DFT results

Crystal, Symmetry, System, Theory, Remark, Largest spin moment on one atom [μB]
palmierite-type Sr3V2O8, -, "Sn at the vanadium position (Sn_V), Sn doping level: 25%", LDA+U, doubtful: the cell's symmetry or starting geometry may have kept it from a lower structure, 0.312
Cs2LiFeCl6, -, "thin (110)-oriented layer, thickness: approx. 14 Å", HISS, not the ground state, 4.233
K3NiO2, P4_2/mnm, -, AM05, -, 0.739
MnBiSe2Br, -, "thin (001)-oriented layer, ca. 13 Å thick, outermost bismuth exchanged for antimony", r2SCAN meta-GGA, -, 4.506
ordered In0.4Al0.6P0.2As0.8, R3m, "neutral Al monovacancy (VAl) (next to 3 As and 1 P), 40-atom host supercell", AM05, -, 0.432
TiVO4, -, "thin (110)-oriented layer, approximately 14 Å in thickness, {112}-oriented in the parent tetragonal frame, sulfur in place of the outermost oxygen", r2SCAN meta-GGA, -, 1.246
CaNi2O5, Pmmn, "(100) surface, 7.2 Å film", r²SCAN+rVV10, -, 0.696
Mg2Sc2MnS6, C2/m, -, optPBE-vdW, -, 4.277
SrRuIrO6, P312, -, r2SCAN meta-GGA, doubtful, 1.628
Sn2NiF6, -, freestanding sheet, DFT (PBEsol), -, 1.660
CoAs2O6, P-31m, "(10-11) surface, 12.1 Å film", r2SCAN meta-GGA, not the ground state, 2.685
LuSc5IrO12, P1, -, mBEEF, -, 1.568
(100) Sr2MnTeO6 surface, I4/m, t_film = 11.2 Å, HSE06 hybrid DFT, not the ground state, 3.428
(110) LaCu2F6 surface, C2/m, t_film = 14.7 Å, HISS, -, 0.793
MgLa2MnO6, R-3, -, DFT (PBEsol), -, 2.464
double perovskite LiLa2ReO6, -, "neutral Re monovacancy (VRe), 40-atom host supercell", r2SCAN meta-GGA, doubtful, 0.201